amorphous InGaZnO4 of low density (5.53 g/cm³), In atom (bonded to 5 O; 3.81 Å from the defect) at interstitial H (charge -1; as H on metal; nearest metals In at 2.0 Å, In at 2.0 Å, Zn at 2.4 Å, Zn at 2.9 Å and In at 3.1 Å) by r2SCAN meta-GGA (remark: not checked against measurements; a learned potential made the glass; usually not the lowest form at this charge; without the cell's charged background, about 0.2 eV higher per unit of positive charge; with the core hole its sign may differ) → initial-state In 1s binding-energy shift (relative to its element's mean in the defect-free film) -0.34 eV, initial-state In 1s binding-energy shift (relative to the same atom without the defect) -0.10 eV